Simulation summary

HSE06 gives a Mn-on-Si substitution in 3C-silicon carbide (No. 216) (+1 charge state with 2 unpaired e⁻) (remark: from a small supercell, whose images affect the defect strongly) an onsite force constant Φ_ii of the manganese atom along any direction of 21.1 eV/Å².